DFT results

Sn<sub>2</sub>GeC<sub>7</sub> (Imm2, No. 44) by TPSS (remark: doubtful: it includes the strain energy of another functional's geometry) -> ΔH<sub>f</sub> 0.96 eV atom⁻¹
KCuTiN2 (P-4m2), +0.5% biaxial strain in the (001) plane by DFT (LDA) -> calculated band gap 1.06 eV
Nb<sub>2</sub>Se<sub>3</sub> (P2<sub>1</sub>/m, No. 11) by GFN1-xTB (tight binding) -> near-Fermi-level density of states (DOS, window half-width ≈ 0.2 eV) 0.940 states/eV per atom
Ga<sub>5</sub>AlN<sub>3</sub>Sb<sub>3</sub> (Pm, No. 6), ε<sub>biax</sub> = -1% in the (010) plane by DFT-PBE -> a-axis lattice constant 7.761 angstrom, b lattice parameter 3.266 angstrom, c 10.70 angstrom, ρ 4.833 g/cm3, mean nearest-neighbour distance 2.175 angstrom, shortest Al nearest-neighbour distance 1.845 angstrom